According to MACE-MPA-0 (machine-learned potential), orthorhombic Pd₃B₂ in Imma, No. 74 has an atomic volume of 13 A^3/atom. At the DFT-r2SCAN level, YAuZn2Ge in I4mm (on the lattice of CaAuZn2Ge) shows an electronic density of states near the Fermi level (within about 0.2 eV) of 0.339 states/eV per atom.